Calculated properties

When gaseous Si(CF3)Cl3⁻ (doublet, anion of: trichloro(trifluoromethyl)silane) is calculated with ωB97X-D3(BJ), the largest Cl-Si-Cl angle is 157 degrees.